r2SCAN+rVV10 gives a gain peak (mostly the umbrella of CH3 bonded to Si) in the infrared difference spectrum (after less before, reacting groups only, field normal to the surface, 20 cm-1 line width) of the step SiH3CH3(g) → SiH2CH3* + H* (at the two atoms of one dimer (bare Si and bare Si)) on clean 2×1-reconstructed Si(001) surface (lateral cell size 2.4 nm²) (remark: not checked against measurements; the product may have lower forms) an integrated absorption intensity A gained per cell, as for one IR line of equal height of 1.6 km/mol. r2SCAN+rVV10 gives a gain peak (mostly the umbrella of CH3 bonded to Al) in the infrared difference spectrum (after less before, reacting groups only, field normal to the surface, 20 cm-1 line width) of the step SiMe3* → SiMe2* + Me* (earlier: SiMe3(NMe2) dissociates at its bond to NMe2) on bare Al(111) (1.1 nm² cell) (remark: not checked against measurements; the product may have lower forms) an integrated absorption intensity A gained per cell, as for one IR line of equal height of 3.7 km/mol.